First-principles data

Within PET-OMat-S (machine-learned potential), PtCo₂Si₆ [#71] (remark: without LO-TO splitting) is found to have a highest-frequency Γ mode without LO–TO splitting of 396 cm-1.